First-principles data

With r²SCAN, we obtain for TaV3C (C2/m) a calculated E_g of 0.00 eV.
With HSE, we obtain for K2MgCl4 (I4/mmm) a calculated E_g of 6.38 eV.
With HSE, we obtain for Pr3Si2S8Br (C2/c) (remark: 4f levels left out) a calculated E_g of 3.65 eV.
Calculations on BiScS3 (R3c) with HSE06 with spin-orbit coupling yield a calculated E_g of 1.62 eV.